1. HfTiRu6C [F-43m]: vdW-DF-cx (remark: doubtful: it includes the strain energy of another functional's geometry) mixing enthalpy with respect to Fm-3m Hf2Ru6C and Fm-3m Ti2Ru6C 10.31 meV per atom